With rSCAN, we obtain for InPd₂RuMg₃Ge₂ (space group Amm2) (remark: doubtful: it includes the strain energy of another functional's geometry) an energy of mixing from Mg3RuPd2Ge3 and Mg3RuPd2In3 in the P-62m structure of -4.715 meV/atom.